Compound	Method	Remark	Relative energy of substitutional Mg, referenced to the most stable Mg state there [eV]	Relative energy of the substitutional Mg–vacancy pair on Cu sites, referenced to the most stable Mg state there [eV]
Mg migration along the fcc Cu Σ11 (113)[11̄0] symmetric tilt GB	DFT-PBEsol	the same calculation in r2SCAN missed its lab check	0.00	0.47